{"formula": "hydroxyl-terminated alpha-Al2O3(1-102) with 4.1 terminal and 4.1 bridging OH groups per square nanometer", "case": "S atom (bonded to H and C, and to Al of the surface; accepting an H bond from O, donating an H bond to O) of intact adsorbed EtSH, coverage 0.82 per nm²", "xc": "r2SCAN ΔSCF on r2SCAN+rVV10 geometries", "remark": "its lab check passed, but had no case like this; at best metastable, as a reacted form is lower", "E_B(S 2p3/2) (adsorbate-free surface E_vac = 0, calibrated to one experimental line) [eV]": 167.80}
{"formula": "F-terminated monoclinic HfO2(001) (7.6 bridging F/nm²)", "case": "S atom (bonded to 2 H, and to Hf of the surface; donating an H bond to O) of intact adsorbed H2S, coverage 0.95 per nm²", "xc": "PBEsol ΔSCF on r2SCAN+rVV10 geometries", "remark": "its lab check passed, but had no case like this; one of several forms of this termination; the surface is metastable, as it has a lower form", "E_B(S 2p3/2) (adsorbate-free surface E_vac = 0, calibrated to one experimental line) [eV]": 169.77}